Computed values

Within ωB97M-V//ωB97X-D3(BJ), the unimolecular decomposition MnBr(CO)5⁻ → CO + MnBr(CO)4⁻ in vacuum (remark: not checked against measurements) is found to have a 0 K dissociation energy of 0.26 eV.

Within ωB97M-V//ωB97X-D3(BJ), the gas-phase dissociation SiMe3(NHSiMe3)⁺ → SiMe2(NHSiMe3) + CH3⁺ (remark: not checked against measurements) is found to have a 0 K dissociation energy of 5.48 eV.

Within ωB97M-V//ωB97X-D3(BJ), the gas-phase dissociation Rh(C2H4)(CO)⁺ → Rh(CO)⁺ + C2H4 (remark: not checked against measurements; a ground state's spin is unsure) is found to have a 0 K dissociation energy of 1.65 eV.

the gas-phase dissociation HfEtCl2⁺ (rearranged) → HfCl2⁺ + C2H5 was studied in ωB97M-V//ωB97X-D3(BJ) (remark: not checked against measurements), where its 0 K dissociation energy equals 3.75 eV.

the gas-phase dissociation InCl2(dmp)⁺ → InCl2⁺ + dmp (dmp: 3-dimethylaminopropyl) was studied in ωB97M-V//ωB97X-D3(BJ) (remark: not checked against measurements), where its 0 K dissociation energy equals 3.30 eV.

the gas-phase dissociation Fe(C4H6)(CO)⁺ → Fe(C4H6) + CO⁺ (ligand: butadiene) was studied in ωB97M-V//ωB97X-D3(BJ) (remark: not checked against measurements), where its 0 K dissociation energy equals 9.31 eV.

the dissociation of SnF2Br⁻ into SnF2 and Br⁻ in the gas phase was studied in ωB97M-V//ωB97X-D3(BJ) (remark: not checked against measurements), where its 0 K dissociation energy equals 1.85 eV.

the gas-phase dissociation WO2(OMe)2⁻ → WO2(OMe) + OCH3⁻ was studied in ωB97M-V//ωB97X-D3(BJ) (remark: not checked against measurements), where its 0 K dissociation energy equals 4.03 eV.

the dissociation of FeCl(CO)4⁺ into FeCl(CO)3⁺ and CO in the gas phase was studied in ωB97M-V//ωB97X-D3(BJ) (remark: not checked against measurements; far from the other functionals; a ground state's spin is unsure), where its 0 K dissociation energy equals 0.34 eV.

Within ωB97M-V//ωB97X-D3(BJ), the unimolecular dissociation pathway AsH2(SiH3)⁻ → SiH3⁻ + AsH2 in vacuum (remark: not checked against measurements; the ion is at best metastable) is found to have a 0 K dissociation energy of 0.87 eV.

the gas-phase dissociation PdCp(OH)⁻ → Pd(OH) + Cp⁻ was studied in ωB97M-V//ωB97X-D3(BJ) (remark: not checked against measurements), where its 0 K dissociation energy equals 2.17 eV.

Within ωB97M-V//ωB97X-D3(BJ), the gas-phase dissociation MoCp(CO)(NO)⁺ → Mo(CO)(NO)⁺ + Cp (remark: not checked against measurements; the double hybrid and the other functionals disagree; spin-contaminated) is found to have a 0 K dissociation energy of 4.55 eV.